| Crystal | Space group | Case | Method | Volume [Å³/atom] |
|---|---|---|---|---|
| Pb2Ti4O9F2 | C2/m | -2% biaxial strain in the (010) plane | DFT-r2SCAN | 12.2 |